- rock-salt TaC (space group Fm-3m): BEEF-vdW bulk modulus 325 GPa [lab value: bulk modulus 330 GPa]